Simulation summary

## Ti2MoWCN (Imm2), +1% biaxial strain in the (001) plane
SevenNet-l3i5 (machine-learned potential) results
average volume per atom: 12.6 Å³/atom

## ZrTi3O8 (C222), -1.6% uniaxial strain along [001]
PBE results
maximum first-shell bond length around titanium: 2.089 Å
average Poisson strain: 0.679 %

## diiron nitride (P-31m)
optB88-vdW results
net spin moment: 0.89 μB per atom
experimental value: Fe2N (ζ, Pbcn): saturation moment per atom 0.033 μB (0 K)

## sinoite (disilicon dinitride oxide), -3.6% biaxial strain in (010), no Poisson relaxation
PBE results
theoretical Eg: 5.56 eV